First-principles data

Task: estimate the DFT-PBEsol result for Mg4 O8 Pb1 Si1 (P3m1).
Answer: hole effective mass (harmonic mean over directions) 3.783 m₀

Task: estimate the mBEEF result for HfZrTiS6 (Cm).
Answer: hole effective mass (harmonic mean over directions) 0.781 m₀

Q: What does r2SCAN+rVV10 give for Ba2 O4 Pt1 (Pbam)?
A: The hole effective mass (harmonic mean over directions) is 2.369 m₀.

Q: What does DFT-PBEsol give for Cl4 Cu1 Li3 (I-42m) (remark: doubtful)?
A: The hole effective mass (harmonic mean over directions) is 5.854 m₀.

Q: What does DFT-r2SCAN give for ScAgCr2O8 (I-4m2)?
A: The hole effective mass (harmonic mean over directions) is 2.243 m₀.

Task: estimate the DFT-PBEsol result for Cs2MnCl5Br (I4mm) (remark: doubtful).
Answer: hole effective mass (harmonic mean over directions) 1.400 m₀

Q: What does DFT-PBEsol give for Hg1 Mg2 Mn1 Te4 (P3m1) (remark: not the ground state; doubtful: the gap is so narrow that the bands may be inverted)?
A: The hole effective mass (harmonic mean over directions) is 0.248 m₀.

Q: What does MGGAC give for Ga1 In3 S2 Se2 (R3m)?
A: The hole effective mass (harmonic mean over directions) is 0.438 m₀.

Task: estimate the DFT (LDA) result for Hg1 S2 Zn1 (Pmn21).
Answer: hole effective mass (harmonic mean over directions) 0.227 m₀, arithmetic mean of the Voigt and Reuss shear moduli 22.92 GPa, E_VRH 62.08 GPa, νH 0.354 and aggregate compressional wave velocity VP 4.018 km s⁻¹

Task: estimate the WC result for Cs2SnCl3I (I4mm).
Answer: hole effective mass (harmonic mean over directions) 0.236 m₀

Q: What does DFT-r2SCAN give for At2 Cs2 K2 O1 (I4/mmm) (remark: doubtful)?
A: The hole effective mass (harmonic mean over directions) is 2.953 m₀.

Q: What does DFT (LDA) give for Ba3 Ga2 O6 (I4/mmm)?
A: The hole effective mass (harmonic mean over directions) is 1.151 m₀.

Q: What does DFT (LDA) give for Cd1 K1 Li1 S2 (I-4m2)?
A: The hole effective mass (harmonic mean over directions) is 0.544 m₀.

Q: What does DFT-r2SCAN give for Cs2 S4 Sn1 Th1 (P2/m) (remark: doubtful)?
A: The hole effective mass (harmonic mean over directions) is 0.497 m₀.

Q: What does DFT-PBEsol give for Sc4GaAlN6 (Amm2)?
A: The hole effective mass (harmonic mean over directions) is 0.343 m₀, the arithmetic mean of the Voigt and Reuss shear moduli is 154.0 GPa, the E_VRH is 371.8 GPa, the νH is 0.207 and the aggregate compressional wave velocity VP is 9.373 km s⁻¹.

Task: estimate the HSEsol result for Cd3HgZn2TeSe5 (Cm).
Answer: hole effective mass (harmonic mean over directions) 0.222 m₀ and mixing enthalpy with respect to Cm Cd3HgZn2Te6 and Cm Cd3HgZn2Se6 8.839 meV per atom